Q: What does HSE06 give for a neutral O vacancy in HfSnO4 (space group Cmmm)?
A: The change in total supercell magnetisation on introducing a vacancy is 0.00 μB.

Q: What does HSE06 give for a neutral O-site vacancy in delafossite CuInO₂ (space group R3̄m)?
A: The change in total supercell magnetisation on introducing a vacancy is 0.00 μB.

Task: estimate the r²SCAN result for a neutral Cu-site vacancy in θ-CuAl₂.
Answer: change in total supercell magnetisation on introducing a vacancy 0.00 μB

Task: estimate the r²SCAN+rVV10 result for a neutral I vacancy in Rb4AuI3 (space group Cmmm).
Answer: change in total supercell magnetisation on introducing a vacancy 1 μB

Q: What does r²SCAN give for a neutral N vacancy in Sc4HfN5 (space group C2/m)?
A: The change in total supercell magnetisation on introducing a vacancy is 0.00 μB.

Task: estimate the r²SCAN result for a neutral In-site vacancy in tetragonal AgHg₂InTe₄ (space group I4̄2m).
Answer: change in total supercell magnetisation on introducing a vacancy 0.00 μB

Task: estimate the r²SCAN result for a neutral O vacancy in Ca2ZrTiO6 (space group P21/m) (remark: unsure).
Answer: change in total supercell magnetisation on introducing a vacancy 0.00 μB

Task: estimate the r²SCAN result for a neutral N vacancy in MgZr5N6 (space group C2/m).
Answer: change in total supercell magnetisation on introducing a vacancy 0.00 μB

Task: estimate the r²SCAN result for a neutral O-site vacancy in triclinic Bi₃VO₇ (space group P1̄).
Answer: change in total supercell magnetisation on introducing a vacancy 0.00 μB

Task: estimate the r²SCAN result for a neutral Zr-site vacancy in hexagonal CaZrAu₂Ga₂ (space group P6̄m2).
Answer: change in total supercell magnetisation on introducing a vacancy 0.00 μB

Q: What does r²SCAN give for a neutral O-site vacancy in triclinic KAlSi₃O₈ (space group P1̄)?
A: The change in total supercell magnetisation on introducing a vacancy is 0.00 μB.

Task: estimate the r²SCAN+rVV10 result for a neutral Ge-site vacancy in orthorhombic ZrGeTe₃ (space group Pnma).
Answer: change in total supercell magnetisation on introducing a vacancy 0.00 μB